Computed values

Al3Ti10Sb3 [P-62m], Sb_Al^{×}, 32-atom supercell, referenced to the pure elements / r2SCAN meta-GGA / energy of formation -0.57 eV